SCAN+rVV10 predicts that a neutral Nb interstitial in LaNbSi3 (P63/mmc) (30-atom cell) has a density of states within about 0.4 eV of the Fermi level of 0.394 states/eV per atom.